Calculations on C2H6Cl5TaTe [Cmc21, orthorhombic] with rVV10 yield a lowest optical phonon at the zone centre (negative if imaginary) of 17.82 cm⁻¹.

Calculations on TiW2Mn [P4/nmm, tetragonal] ((001) in-plane biaxial strain of +2.4%) with LAK yield a density of states within about 0.2 eV of the Fermi level of 0.528 states/eV per atom, an energy relative to the unstrained cell of 23.77 meV/atom and a mean in-plane stress, positive in tension of 10.24 GPa.

Calculations on Cu2MnGeSe4 [Pmn21] with MACE-MPA-0 (machine-learned potential) (remark: without LO-TO splitting) yield a top optical phonon of 235 cm⁻¹.

Calculations on Si2C3 [C2/m] with PET-MAD-S 1.6+D3(BJ) (machine-learned potential) yield a volume of 9.8 Å³ per atom.